Calculated properties

gaseous Hf(SiH3)(NMe2)3 (name: tris(dimethylamido)(silyl)hafnium) was studied in G0W0@ωB97X-D3(BJ)//ωB97X-D3(BJ) (remark: not checked against measurements), where its binding energy of occupied level 7, counted from the highest, with levels of like energy grouped equals 14.0 eV, its binding energy of occupied level 8, counted from the highest, with levels of like energy grouped equals 15.2 eV, its binding energy of occupied level 9, counted from the highest, with levels of like energy grouped equals 15.5 eV, its binding energy of occupied level 10, counted from the highest, with levels of like energy grouped equals 15.6 eV, its binding energy of occupied level 11, counted from the highest, with levels of like energy grouped equals 16.2 eV and its binding energy of occupied level 12, counted from the highest, with levels of like energy grouped equals 16.5 eV.
gaseous CrOCl2 (name: dichlorooxochromium) was studied in G0W0@ωB97X-D3(BJ)//ωB97X-D3(BJ) (remark: not checked against measurements), where its binding energy of occupied level 7, counted from the highest, with levels of like energy grouped equals 13.1 eV, its binding energy of occupied level 8, counted from the highest, with levels of like energy grouped equals 13.5 eV, its binding energy of occupied level 9, counted from the highest, with levels of like energy grouped equals 13.8 eV, its binding energy of occupied level 10, counted from the highest, with levels of like energy grouped equals 14.2 eV, its binding energy of occupied level 11, counted from the highest, with levels of like energy grouped equals 14.9 eV and its binding energy of occupied level 12, counted from the highest, with levels of like energy grouped equals 15.1 eV.
gaseous CH2FO (name: fluoromethoxy radical) was studied in G0W0@ωB97X-D3(BJ)//ωB97X-D3(BJ) (remark: not checked against measurements), where its binding energy of occupied level 7, counted from the highest, with levels of like energy grouped equals 17.2 eV, its binding energy of occupied level 8, counted from the highest, with levels of like energy grouped equals 17.7 eV, its binding energy of occupied level 9, counted from the highest, with levels of like energy grouped equals 18.2 eV, its binding energy of occupied level 10, counted from the highest, with levels of like energy grouped equals 18.5 eV, its binding energy of occupied level 11, counted from the highest, with levels of like energy grouped equals 19.1 eV and its binding energy of occupied level 12, counted from the highest, with levels of like energy grouped equals 22.4 eV.
Within G0W0@ωB97X-D3(BJ)//ωB97X-D3(BJ), gaseous furan is found to have a binding energy of occupied level 7, counted from the highest, with levels of like energy grouped of 15.5 eV, a binding energy of occupied level 8, counted from the highest, with levels of like energy grouped of 18.3 eV, a binding energy of occupied level 9, counted from the highest, with levels of like energy grouped of 19.1 eV and a binding energy of occupied level 10, counted from the highest, with levels of like energy grouped of 19.8 eV.
Within G0W0@ωB97X-D3(BJ)//ωB97X-D3(BJ), gaseous Rh(cod) (name: (1,5-cyclooctadiene)rhodium) (remark: not checked against measurements) is found to have a binding energy of occupied level 7, counted from the highest, with levels of like energy grouped of 8.1 eV, a binding energy of occupied level 8, counted from the highest, with levels of like energy grouped of 9.6 eV, a binding energy of occupied level 9, counted from the highest, with levels of like energy grouped of 10.0 eV, a binding energy of occupied level 10, counted from the highest, with levels of like energy grouped of 11.3 eV, a binding energy of occupied level 11, counted from the highest, with levels of like energy grouped of 12.0 eV and a binding energy of occupied level 12, counted from the highest, with levels of like energy grouped of 12.3 eV.
gaseous RuI2(CO)3 (name: tricarbonyldiiodoruthenium) was studied in G0W0@ωB97X-D3(BJ)//ωB97X-D3(BJ) (remark: not checked against measurements), where its binding energy of occupied level 7, counted from the highest, with levels of like energy grouped equals 11.8 eV, its binding energy of occupied level 8, counted from the highest, with levels of like energy grouped equals 15.5 eV, its binding energy of occupied level 9, counted from the highest, with levels of like energy grouped equals 16.9 eV, its binding energy of occupied level 10, counted from the highest, with levels of like energy grouped equals 17.4 eV, its binding energy of occupied level 11, counted from the highest, with levels of like energy grouped equals 17.7 eV and its binding energy of occupied level 12, counted from the highest, with levels of like energy grouped equals 20.0 eV.
Within G0W0@ωB97X-D3(BJ)//ωB97X-D3(BJ), gaseous RuEt(CO) (name: carbonyl(ethyl)ruthenium) (remark: not checked against measurements) is found to have a binding energy of occupied level 7, counted from the highest, with levels of like energy grouped of 9.6 eV, a binding energy of occupied level 8, counted from the highest, with levels of like energy grouped of 9.8 eV, a binding energy of occupied level 9, counted from the highest, with levels of like energy grouped of 13.0 eV, a binding energy of occupied level 10, counted from the highest, with levels of like energy grouped of 13.6 eV, a binding energy of occupied level 11, counted from the highest, with levels of like energy grouped of 14.3 eV and a binding energy of occupied level 12, counted from the highest, with levels of like energy grouped of 14.6 eV.
Within G0W0@ωB97X-D3(BJ)//ωB97X-D3(BJ), gaseous LaCl2 (name: lanthanum dichloride) (remark: not checked against measurements) is found to have a binding energy of occupied level 7, counted from the highest, with levels of like energy grouped of 23.4 eV, a binding energy of occupied level 8, counted from the highest, with levels of like energy grouped of 26.5 eV, a binding energy of occupied level 9, counted from the highest, with levels of like energy grouped of 27.1 eV and a binding energy of occupied level 10, counted from the highest, with levels of like energy grouped of 27.1 eV.
Within G0W0@ωB97X-D3(BJ)//ωB97X-D3(BJ), gaseous Si(OtBu) (name: (tert-butoxo)silicon) (remark: not checked against measurements) is found to have a binding energy of occupied level 7, counted from the highest, with levels of like energy grouped of 13.0 eV, a binding energy of occupied level 8, counted from the highest, with levels of like energy grouped of 13.5 eV, a binding energy of occupied level 9, counted from the highest, with levels of like energy grouped of 14.1 eV, a binding energy of occupied level 10, counted from the highest, with levels of like energy grouped of 14.5 eV, a binding energy of occupied level 11, counted from the highest, with levels of like energy grouped of 14.8 eV and a binding energy of occupied level 12, counted from the highest, with levels of like energy grouped of 15.8 eV.
gaseous InHMe (name: hydrido(methyl)indium) was studied in G0W0@ωB97X-D3(BJ)//ωB97X-D3(BJ) (remark: not checked against measurements), where its binding energy of occupied level 7, counted from the highest, with levels of like energy grouped equals 13.9 eV, its binding energy of occupied level 8, counted from the highest, with levels of like energy grouped equals 21.7 eV, its binding energy of occupied level 9, counted from the highest, with levels of like energy grouped equals 24.3 eV and its binding energy of occupied level 10, counted from the highest, with levels of like energy grouped equals 24.5 eV.
gaseous ReOBr (name: bromooxorhenium) was studied in G0W0@ωB97X-D3(BJ)//ωB97X-D3(BJ) (remark: not checked against measurements), where its binding energy of occupied level 7, counted from the highest, with levels of like energy grouped equals 11.9 eV, its binding energy of occupied level 8, counted from the highest, with levels of like energy grouped equals 12.6 eV, its binding energy of occupied level 9, counted from the highest, with levels of like energy grouped equals 13.0 eV, its binding energy of occupied level 10, counted from the highest, with levels of like energy grouped equals 14.1 eV, its binding energy of occupied level 11, counted from the highest, with levels of like energy grouped equals 14.6 eV and its binding energy of occupied level 12, counted from the highest, with levels of like energy grouped equals 15.1 eV.
Within G0W0@ωB97X-D3(BJ)//ωB97X-D3(BJ), gaseous MoO(NH2) (name: amidooxomolybdenum) (remark: not checked against measurements) is found to have a binding energy of occupied level 7, counted from the highest, with levels of like energy grouped of 12.2 eV, a binding energy of occupied level 8, counted from the highest, with levels of like energy grouped of 12.5 eV, a binding energy of occupied level 9, counted from the highest, with levels of like energy grouped of 12.6 eV, a binding energy of occupied level 10, counted from the highest, with levels of like energy grouped of 12.8 eV, a binding energy of occupied level 11, counted from the highest, with levels of like energy grouped of 12.8 eV and a binding energy of occupied level 12, counted from the highest, with levels of like energy grouped of 14.3 eV.